Simulation summary

Compound	Symmetry	Functional	Ratio of absorption cross-section to particle volume for a small sphere suspended in water at wavelengths of 400 to 700 nm [μm²/μm³]	Ratio of absorption cross-section to particle volume for a small sphere suspended in water at wavelengths of 700 to 1350 nm [μm²/μm³]
trigonal SrYPd2P2	P-3m1	r2SCAN	23	7.1
trigonal CaSc3Al8	P3m1	r2SCAN	13	5.2
tetragonal Y2AgAu3Ga4	P-4m2	r2SCAN	21	5.9
Zr2RhIn	P4/mmm	r2SCAN	13	5.0